First-principles data

LDA on PBEsol geometries predicts that a random distribution of interstitial carbon in AlCo [Pm-3m] (11.8 per 100 lattice sites, begun with parallel moments) (remark: a cell changed shape, which a film might not allow; not fully relaxed) has a mean absolute local magnetic moment of 0.07 μB and a highest absolute value of the atom-resolved magnetic moments m_i of 0.57 μB.

LDA on PBEsol geometries gives a random distribution of interstitial oxygen in Co2Si [Pnma] (6.2 per 100 lattice sites, begun with parallel moments) (remark: any ferromagnetism of this host is weak, and may not be real) a mean absolute local magnetic moment of 0.26 μB and a highest absolute value of the atom-resolved magnetic moments m_i of 0.83 μB.